First-principles data

| Compound | Symmetry | Case | Theory | Transition level above valence band (+2/0) [eV] | Transition level below conduction band (+2/0) [eV] |
|---|---|---|---|---|---|
| Rb2Hg3S4 | Ibam, No. 72 | S vacancy (V_S) | r2SCAN+rVV10 with HSE06 band edges | 0.96 | 1.76 |